Simulation summary

GGA-PBEsol gives trigonal Sc2YN3 (10-10) (P-3m1) (t_film = 8.5 Å) a mean distance to the nearest neighbour of 2.093 Å, a distance between the film's outermost nuclei of 6.961 Å and a shortest distance between two atoms of 1.983 Å.

GGA-PBEsol predicts that anti-ThCr2Si2-type La2BiO2 (101) (t_film = 11.6 Å) has a mean distance to the nearest neighbour of 2.499 Å, a distance between the film's outermost nuclei of 10.14 Å and a shortest distance between two atoms of 2.212 Å.

GGA-PBEsol predicts that the (100) surface of CuIn2PS2 (I-4m2) (4.0 Å film) has a mean distance to the nearest neighbour of 2.360 Å, a distance between the film's outermost nuclei of 4.344 Å and a shortest distance between two atoms of 2.264 Å.

PBE+D3(BJ) gives a freestanding sheet of 1T-PtSSe (2-layer) a mean distance to the nearest neighbour of 2.445 Å, a height between the outermost atoms of 7.411 Å and a mean spacing of the layers of 4.864 Å.

GGA-PBEsol gives tetragonal HfTiRuCu (110) (P4mm) (t_film = 8.8 Å) a mean distance to the nearest neighbour of 2.579 Å, a distance between the film's outermost nuclei of 6.847 Å and a shortest distance between two atoms of 2.519 Å.

GGA-PBE gives corundum-type In2O3 (10-11) (R-3c) (t_film = 6.9 Å) a mean distance to the nearest neighbour of 2.127 Å, a distance between the film's outermost nuclei of 4.757 Å and a shortest distance between two atoms of 2.079 Å.

GGA-PBEsol gives TiO2-B (001) (t_film = 12.5 Å) a mean distance to the nearest neighbour of 1.851 Å, a distance between the film's outermost nuclei of 10.87 Å and a shortest distance between two atoms of 1.775 Å.

GGA-PBE gives the (0001) surface of EuCd2As2 (P-3m1) (7.3 Å film) a mean distance to the nearest neighbour of 2.773 Å, a distance between the film's outermost nuclei of 4.864 Å and a shortest distance between two atoms of 2.668 Å.

GGA-PBE predicts that the (11-20) surface of GaAl3P2Sb2 (R3m) (10.4 Å film) has a mean distance to the nearest neighbour of 2.479 Å, a distance between the film's outermost nuclei of 9.422 Å and a shortest distance between two atoms of 2.325 Å.

GGA-PBE predicts that cubic AgPdAl2 (110) (Fm-3m) (t_film = 11.1 Å) has a mean distance to the nearest neighbour of 2.645 Å, a distance between the film's outermost nuclei of 9.506 Å and a shortest distance between two atoms of 2.558 Å.

PBE+D3(BJ) gives a freestanding sheet of monoclinic ordered InSe0.5S0.5 (C2/m) (2-layer) a mean distance to the nearest neighbour of 2.598 Å, a height between the outermost atoms of 7.995 Å and a mean spacing of the layers of 4.543 Å.

GGA-PBEsol gives monoclinic ordered Sn0.25Ge0.75Te (010) (Cm) (t_film = 8.4 Å) a mean distance to the nearest neighbour of 2.801 Å, a distance between the film's outermost nuclei of 6.628 Å and a shortest distance between two atoms of 2.768 Å.

GGA-PBEsol gives monoclinic ordered Sc0.8Al0.2N (100) (C2/m) (t_film = 4.5 Å) a mean distance to the nearest neighbour of 1.961 Å, a distance between the film's outermost nuclei of 2.989 Å and a shortest distance between two atoms of 1.885 Å.

PBE+D3(BJ) gives a sheet of InGaSe2 (Pm) (1 layer) a mean distance to the nearest neighbour of 2.531 Å, a height between the outermost atoms of 5.265 Å, a lattice constant a of 3.890 Å and a lattice constant b of 13.50 Å.

rev-vdW-DF2 predicts that a freestanding sheet of monoclinic ordered GeS0.5Se0.25Te0.25 (Pm) (1-layer slab) has a mean distance to the nearest neighbour of 2.495 Å, a height between the outermost atoms of 2.806 Å, a lattice constant a of 3.919 Å and a lattice constant b of 8.623 Å.

LDA predicts that a thin film exposing the (10-10) face of CdSe (≈11 Å thick, Se → Te substitution at the outermost Se sites) has a mean distance to the nearest neighbour of 2.601 Å, a height between the outermost atoms of 9.668 Å and a distance from a replaced site to the nearest atom of the rest of the film of 2.650 Å.

GGA-PBE predicts that trigonal Ti3NbAl2C2 (11-20) (P3m1) (t_film = 6.1 Å) has a mean distance to the nearest neighbour of 2.217 Å, a distance between the film's outermost nuclei of 4.585 Å and a shortest distance between two atoms of 1.992 Å.

GGA-PBEsol gives the (11-20) surface of Pb2CGe (R3m) (9.9 Å film) a mean distance to the nearest neighbour of 2.271 Å, a distance between the film's outermost nuclei of 8.573 Å and a shortest distance between two atoms of 1.886 Å.

GGA-PBE predicts that a thin film exposing the (010) face of CaSb2 (≈9 Å thick, Ca → Mg substitution at the outermost Ca sites) has a mean distance to the nearest neighbour of 2.967 Å, a height between the outermost atoms of 6.718 Å and a distance from a replaced site to the nearest atom of the rest of the film of 2.921 Å.

r2SCAN+D3(BJ) predicts that a freestanding sheet of rhombohedral MoSTe (R3m) (1-layer slab) has a mean distance to the nearest neighbour of 2.521 Å, a height between the outermost atoms of 3.358 Å and a lattice constant a of 3.351 Å.

r2SCAN+D3(BJ) predicts that a freestanding sheet of monoclinic ZrSnS4 (P2/m) (1-layer slab) has a mean distance to the nearest neighbour of 2.556 Å, a height between the outermost atoms of 2.917 Å, a lattice constant a of 3.656 Å and a lattice constant b of 6.412 Å.

rev-vdW-DF2 predicts that a freestanding sheet of trigonal Ge2PbC3 (P3m1) (1-layer slab) has a mean distance to the nearest neighbour of 1.962 Å, a height between the outermost atoms of 7.624 Å and a lattice constant a of 2.999 Å.

GGA-PBEsol gives orthorhombic CoNiB (110) (Fmmm) (t_film = 5.3 Å) a mean distance to the nearest neighbour of 2.017 Å, a distance between the film's outermost nuclei of 4.611 Å and a shortest distance between two atoms of 1.986 Å.

r²SCAN gives the (001) surface plane of stishovite (SiO2) (P42/mnm) (t_film = 8.0 Å) a mean distance to the nearest neighbour of 1.687 Å, a distance between the film's outermost nuclei of 6.927 Å and a shortest distance between two atoms of 1.652 Å.